DFT results

Compound & Space group & Method & Remark & Highest-frequency Γ mode without LO–TO splitting [cm-1] \\
\hline
LiBaBi & No. 194 & DFT (LDA) & without LO-TO splitting & 328 \\